Calculated properties

| crystal | space group | case | theory | remark | result |
|---|---|---|---|---|---|
| MgCaSbH | P-6m2 | - | PET-MAD-S 1.6 (machine-learned potential) | - | B0 46 GPa |
| Sc2MgO | R-3m | - | SevenNet-l3i5 (machine-learned potential) | - | Hill shear modulus 47.63 GPa; VRH-averaged elastic modulus E 125.5 GPa; stiffness matrix element C11 201.1 GPa; stiffness matrix element C12 109.4 GPa; stiffness matrix element C13 54.55 GPa; stiffness matrix element C33 200.8 GPa |
| PtPdSi | P4/nmm | 1:1 superlattice | WC | - | cell volume per atom 15.4 Å³/atom |
| Te2Se | - | 2D form, two monolayers in the same orientation, tellurium above selenium | r2SCAN+rVV10 | doubtful | E_vac − E_CBM 5.38 eV |
| YZrCoNiAl | Pmm2 | 2 + 2 superlattice | PET-OMat-S (machine-learned potential) | - | cell volume per atom 17.3 Å³/atom |
| BSe | - | sheet, two layers, turned 180°, Se over B | HSE06+D3 | - | lattice parameter a 3.218 Å; mean nearest-neighbor separation 1.894 Å; height difference Δz between the highest and lowest atoms 10.90 Å; interlayer separation d (center to center) 7.339 Å |
| ordered HfAuIn0.5Ga0.5 | R3m | 1:1 superlattice | PET-MAD-S 1.6 (machine-learned potential) | - | Hill shear modulus 35.86 GPa; VRH-averaged elastic modulus E 98.22 GPa; VRH Poisson's ratio 0.369; isotropic aggregate VP 3.756 km/s; transverse sound velocity vt of the polycrystalline aggregate 1.709 km/s; θD from the mean sound velocity 207.6 K |
| Ni2Nb | Immm | - | rMS-RPBEl | doubtful: it includes the strain energy of another functional's geometry | formation enthalpy -0.24 eV/atom |
| Ni2Sn2Al | P-3m1 | - | vdW-DF2 | doubtful: it includes the strain energy of another functional's geometry | formation enthalpy 0.12 eV/atom |
| V3Cr3Sn2 | R-3 | 2 + 2 superlattice | rVV10 | doubtful: it includes the strain energy of another functional's geometry | formation enthalpy 0.12 eV/atom |
| Ni2YGe2 | P4/nmm | - | DFT-r2SCAN | - | formation enthalpy -0.72 eV/atom |
| BaCuSb | P63/mmc | - | PET-OMat-S (machine-learned potential) | - | stiffness matrix element C44 26.41 GPa; VRH Poisson's ratio 0.234; isotropic aggregate VP 3.744 km/s; transverse sound velocity vt of the polycrystalline aggregate 2.206 km/s; θD from the mean sound velocity 235.4 K |